freestanding (110)-oriented film of rocksalt GaN (Fm-3m, 5 cation layers thick), nothing adsorbed on either face | LDA on r2SCAN+rVV10 geometries (remark: not checked against measurements) | energy of the crystal that it was cut from relative to the bulk wurtzite (P63mc) phase 872.5 meV per cation